First-principles data

formula; space group; functional; result
Co5IrAl6; Cmmm; DFT-r2SCAN; "elastic constant (C11) 374 GPa; elastic constant (C12) 74.5 GPa; elastic constant (C13) 117 GPa; elastic constant (C22) 380 GPa; elastic constant (C23) 117 GPa; elastic constant (C33) 272 GPa"
CuAl6(PO4)4(OH)8·4H2O; P-1; DFT-r2SCAN; "elastic constant (C24) 15.5 GPa; elastic constant (C25) 9.6 GPa; elastic constant (C26) 29.1 GPa; elastic constant (C34) 28.5 GPa; elastic constant (C35) -7.5 GPa; elastic constant (C36) 10.1 GPa"
Nd10S19; P42/n; DFT-r2SCAN; "elastic constant (C11) 147 GPa; elastic constant (C12) 46.0 GPa; elastic constant (C13) 50.0 GPa; elastic constant (C33) 154 GPa; elastic constant (C44) 38.4 GPa; elastic constant (C66) 49.6 GPa"
Au2PtIrBa6; #146; DFT-r2SCAN; "elastic constant (C11) 37.2 GPa; elastic constant (C12) 20.9 GPa; elastic constant (C13) 21.1 GPa; elastic constant (C33) 37.1 GPa; elastic constant (C44) 12.4 GPa; elastic constant (C14) -0.9 GPa"